Simulation summary

HSE06 predicts that Na2In2GeSe6 (Cc) has a theoretical Eg of 2.4 eV. Experiment gives it a band gap of 2.47 eV (monoclinic).
r²SCAN gives Y₂Ir₃Cu (R3̄m) an Im ε_inter at ħω = 0.5 eV of 91, an Im ε_inter at ħω = 0.75 eV of 63, an Im ε_inter at ħω = 1 eV of 45, an Im ε_inter at ħω = 1.25 eV of 33, an Im ε_inter at ħω = 1.5 eV of 29 and an Im ε_inter at ħω = 2 eV of 19.
r2SCAN+U+rVV10 gives TlSrMnCl₆ (P3̄) a me* (∥ ab) of 1.9 mₑ and a conduction-band effective mass along c of 8.7 mₑ.
r²SCAN predicts that Sc₆SnSe₄ (Cmcm) has an average atomic basin volume of scandium from Bader analysis of 13.3 Å^3, an average atomic basin volume of tin from Bader analysis of 40.6 Å^3 and an average atomic basin volume of selenium from Bader analysis of 29.2 Å^3.